First-principles data

crystal	system	theory	remark	result
decomposition of surface-bound CH2CCH to surface-bound CHCCH and hydrogen adatom on Ir(100)	-	harmonic transition-state theory on RPBE//rev-vdW-DF2	-	log10 of the forward rate constant in s⁻¹ (200 °C) 1.0; log10 of the forward rate constant in s⁻¹ (300 °C) 3.1; log10 of the forward rate constant in s⁻¹ (400 °C) 4.7; log10 of the backward rate constant in s⁻¹ (300 °C, per site at unit coverages) 5.1
CH3CH(CH3)OH* → CH3CH(CH3)O* + H* on ethylbenzene-precovered Ru(0001) (1.3 molecules/nm²)	1.59 nm² cell, PhEt: ethylbenzene	harmonic transition-state theory on RPBE//rev-vdW-DF2	may be too fast, as any rise to the separated fragments isn't counted; the reactant is unbound in this method, so this means little	log10 of the forward rate constant in s⁻¹ (200 °C) 7.4; log10 of the forward rate constant in s⁻¹ (300 °C) 8.3; log10 of the forward rate constant in s⁻¹ (400 °C) 9.0